When Rh6ScGe4 (P-6m2) is calculated with phonons alone in r2SCAN, at 300 K, the conduction-electron mean free path at 300 K calculated with r2SCAN plus any correction for spin-orbit interaction is 6.9 nm and the electron-phonon resistivity ρ_e-ph at T = 300 K is 39.86 μΩ·cm.
When B2 AgMg (Pm-3m) is calculated with phonons alone in r2SCAN, at 300 K, the conduction-electron mean free path at 300 K calculated with r2SCAN plus any correction for spin-orbit interaction is 25.9 nm and the r2SCAN electron-phonon resistivity at 300 K, SOC-corrected where applicable is 3.75 μΩ·cm.
When In4IrCa (Pmma) is calculated with the Boltzmann equation for a metal (on r2SCAN's electron-phonon coupling, with PBEsol's spin-orbit correction), the conduction-electron mean free path at 300 K calculated with r2SCAN plus any correction for spin-orbit interaction is 14.8 nm, the electron-phonon resistivity ρ_e-ph at T = 300 K is 23.12 μΩ·cm, the r2SCAN square-wire resistivity ρ (w = 8 nm, T = 300 K, any SOC correction included) is 31.1 μΩ·cm, the τ_Drude (300 K, r2SCAN, SOC-corrected where applicable) is 19.3 fs, the resistivity anisotropy ρ_max/ρ_min (r2SCAN, with any spin-orbit correction) is 2.78 and the electrical resistivity due to phonon scattering at 300 K in the direction of highest conductivity (r²SCAN plus any spin-orbit coupling correction) is 14.43 μΩ·cm.
When CdHf3N (Cmcm) is calculated with the Boltzmann equation for a metal (on r2SCAN's electron-phonon coupling, with PBEsol's spin-orbit correction), the conduction-electron mean free path at 300 K calculated with r2SCAN plus any correction for spin-orbit interaction is 3.9 nm, the electron-phonon resistivity ρ_e-ph at T = 300 K is 45.06 μΩ·cm, the r2SCAN square-wire resistivity ρ (w = 8 nm, T = 300 K, any SOC correction included) is 30.4 μΩ·cm, the τ_Drude (300 K, r2SCAN, SOC-corrected where applicable) is 9.0 fs, the resistivity anisotropy ρ_max/ρ_min (r2SCAN, with any spin-orbit correction) is 5.78 and the electrical resistivity due to phonon scattering at 300 K in the direction of highest conductivity (r²SCAN plus any spin-orbit coupling correction) is 24.20 μΩ·cm.